Calculated properties

Formula, Space group, Case, Functional, Remark, Result
"initially bare α-Al2O3(1-102), after adsorbing 1.6 HF per nm²", -, "reaction HF(g) → HF(surface, split or whole), 1.22 nm² cell", RPBE//r2SCAN+rVV10, not checked against measurements, mean reaction energy (from zero up to this coverage) -1.76 eV; mean reaction energy (from 0.8 per nm² up to this coverage) -1.78 eV
"hydroxylated monoclinic HfO2(-111), with 2.3 terminal OH and 2.3 bridging OH per nm²", -, "O atom (in C4H13N2OSn; bonded to H and Sn, and to Hf of the surface) of the adsorbed product of the step O-Sn(NMe2)3* + H2O → O-Sn(NMe2)2(OH)* + HNMe2 (earlier: Sn(NMe2)4 binds at O-H and loses NMe2 as HNMe2), coverage 0.76 per nm²", HSE06 ΔSCF on r2SCAN+rVV10 geometries, "its lab check passed, but had no case like this; the product may have lower forms", "core-level O 1s binding energy (from the vacuum level of the adsorbate-free surface, calibrated to one measured line) 537.42 eV; core-level O 1s binding-energy shift (relative to the substrate's own line) 2.23 eV"
HfZrO4, Cmmm, hafnium-site platinum, DFT (r2SCAN), -, Bader charge of the Pt atom (defect charge +2) 2.01 e; Bader charge of the Pt atom (defect charge +1) 1.87 e; Bader charge of the Pt atom (defect charge 0) 1.69 e; Bader charge of the Pt atom (defect charge -1) 1.38 e; Bader charge of the Pt atom (defect charge -2) 0.96 e; Bader charge of the Pt atom (defect charge -4) 0.01 e
amorphous phase of In-Ga-Zn-O with 2:1:3 cation stoichiometry, -, "Zn atom (bonded to 4 O; 3.80 Å from the defect) at two interstitial H from a split H2 (charge 0; as one H on metal and a hydroxyl; the metals nearest to either H are Zn at 1.7 Å, Zn at 1.8 Å, Zn at 2.2 Å, In at 2.6 Å and In at 2.8 Å)", HSE06 on r2SCAN geometries, such values missed their lab check; a learned potential made the glass, quadrupole coupling C_Q of ⁶⁷Zn 24.1 MHz
InAl7N8, Cm, "nitrogen-site selenium, ordered alloy, 2a site coordinated by 4 Al at an average distance of 1.94 Å, Δμ_Se = -1.36 eV and Δμ_N = -0.2 eV relative to the elemental phases", r2SCAN with HSE06 band edges, not converged with the cell's size; not checked against measurements, formation energy with Fermi level at valence band top (charge +1) 0.95 eV; formation energy with Fermi level at valence band top (charge -1) 10.67 eV; formation energy with Fermi level in mid gap 3.22 eV
first transition state in the aqueous cleavage of the Si-O bond of Si(OH)3-OH by water (helped by HF), -, "3 further explicit waters, etchant at 1 mol/L, associative path; at this point: Si-O forms", ωB97M-V/SMD//B3LYP-D4, -, Si-O Wiberg bond order (bond to the leaving group) 0.64; intrinsic atomic orbital charge on the central Si 1.91 e; intrinsic atomic orbital charge on the leaving O -0.89 e; Si-O Wiberg bond order (forming bond) 0.23
normal spinel MgAl2O4, -, aluminum-site iridium, DD-RSH-CAM, this charge state isn't settled, "distance from the Ir atom to its nearest neighbour, O (charge -2) 2.08 Å; displacement of the Ir atom from the lattice site (charge -2) 0.03 Å"
clean Al(111) surface, -, "N atom (bonded to 2 C and Hf; one of 2 alike) of intact adsorbed Hf(NEtMe)4, coverage 0.69 × 10¹⁴ cm⁻²", r2SCAN+rVV10, -, shortest bond length N-C 1.45 Å; longest bond length N-C 1.46 Å; bond length N-Hf 2.02 Å; height above the adsorbate-free surface's top heavy atom 4.0 Å
a-InZnO (In:Zn = 1:5), -, "O atom (bonded to 1 In and 3 Zn; 2.74 Å from the defect) at an O vacancy with one H 2.3 Å away (charge -1; as H on metal; the missing O was bonded to 1 In and 4 Zn; the metals nearest to the vacant site are Zn at 1.5 Å, Zn at 1.7 Å, Zn at 2.0 Å, Zn at 2.4 Å and In at 2.4 Å)", LAK on r2SCAN geometries, "such values missed their lab check; a learned potential made the glass; it may ionize in a larger cell; metals trap two of the electrons, and in HSE06 such forms are almost never as stable as charge +1", quadrupole coupling C_Q of ¹⁷O 1.64 MHz
rock-salt MgO, -, "magnesium-site nickel, charge +1, spin 1/2, about D4h symmetry, nucleus: Ni with 6 O at 1.94 to 2.13 Å, part of the defect and with the most spin", hybrid DFT (HSE06), "transition-metal guests' couplings missed their lab check; the orbital term is left out, and may be large", axial ⁶¹Ni hyperfine coupling b (A∥ = a + 2b) -69.3 MHz
4H-SiC, P6_3mc, "defect pair of silicon-site magnesium and silicon-site aluminum, most stable configuration of each charge state", DD-r2SCAN, the spin is unsure; not checked against measurements, transition level above valence band (0/-1) 0.86 eV; pressure coefficient of the transition level's height above the valence band (0/-1) 1 meV/GPa; pressure coefficient of the transition level's depth below the conduction band (0/-1) 2 meV/GPa
GaAs, F-43m, "Au substituting for Ga at the As core of a 30° Shockley partial, Burgers vector 1/6⟨112⟩, line along ⟨110⟩, glide plane (111), core structure: glide set, with its core atoms paired along the line, one defect per 16.0 Å of line", HSE06 on r2SCAN geometries, "the same calculation in r2SCAN missed its lab check in Si; includes the potential of a charged line, which depends on the cell", "binding energy to the dislocation (positive if they attract, Fermi level 0.12 eV above the valence band) 1.34 eV; binding energy to the dislocation (positive if they attract, Fermi level 0.93 eV above the valence band) 0.89 eV"